FeB-type titanium monosilicide [Pnma] | DFT-LDA | mean density of states in a window of roughly ±0.2 eV centred on EF 0.295 states/eV per atom